formula & system & method & remark & result \\
\hline
Cl substituting for Si at the coincidence interface of C54 TiSi$_2$(001) with bcc Ta(110) & substituting on the most open Si site, one solute atom per 1.18 nm², matched at 6:15 surface cells, rotated by 10.7°, Ta strained by 1.6% and 0.2%, with a the shortest axis and c the longest & DFT (r2SCAN) & not checked against measurements; an idealized interface, with no sites tried inside the Ta & impurity segregation energy with respect to a substitutional lattice site in bulk TiSi$_2$ (negative if bound) -0.79 eV \\
chlorine substituted on a Ti site at the CSL interface between C54-type TiSi$_2$(001) and N-terminated TiN(111) & solute coverage of one atom per 1.38 nm², surface unit cells matched 7:19, relative rotation 4.2°, -3.1% and -3.6% strain on TiN, a < b < c setting & DFT (PBEsol) & not checked against measurements; an idealized interface, with no sites tried inside the TiN; the solute relaxes over 1 Å off that site & minimum segregation energy over all sites, relative to a substitutional site in bulk TiSi$_2$ (negative if bound) -2.63 eV \\
Ni-for-Si substitution at the (131) twin interface in TiSi$_2$ with the C54 structure & Si-site substitution at a distance of 1.8 Å from the boundary plane, 0.73 nm² per solute atom, lattice parameters ordered a < b < c & DFT (r2SCAN) & not checked against measurements & impurity segregation energy with respect to a substitutional lattice site in bulk TiSi$_2$ (negative if bound) -0.65 eV \\
Co-for-Ti substitutional defect at the coincidence heterointerface between C54 TiSi$_2$(001) and Si-terminated 3C-SiC(111) & on Ti site 1.6 Å from the interface plane, solute coverage 1 atom/0.59 nm², coincidence of 3:7 surface cells, twist angle 10.7°, in-plane strain in SiC of 1.6% and 1%, axes ordered a < b < c & DFT (r2SCAN) & not checked against measurements; an idealized interface, with no sites tried inside the SiC & impurity segregation energy with respect to a substitutional lattice site in bulk TiSi$_2$ (negative if bound) -0.95 eV \\
C54 TiSi$_2$(001)/Ru(0001) coincidence interface with Mn at a substitutional Si site & one solute per 0.79 nm² of interface, 1:3 commensurate surface cells, twist angle 29.9°, in-plane strains of 2% and 1.4% in Ru, axes chosen so that a < b < c & DFT (PBEsol) & not checked against measurements; an idealized interface, with no sites tried inside the Ru & minimum segregation energy over all sites, relative to a substitutional site in bulk TiSi$_2$ (negative if bound) -0.87 eV \\